Q: What does r²SCAN+rVV10 give for defect chalcopyrite CdIn2Se4 (I-4)?
A: The minimum indium–selenium bond distance d_min is 2.60 Å and the minimum cadmium–selenium bond distance d_min is 2.65 Å.

Task: estimate the r2SCAN result for LiAlP4O12 (Pbcn).
Answer: first-order pressure coefficient of the electronic gap 68.0 meV/GPa, computed ∂Eg/∂(ln V) -3.18 eV, computed slope of the minimum direct gap vs. ln(V/V0) -3.18 eV and bulk modulus −V(∂P/∂V) 46.7 GPa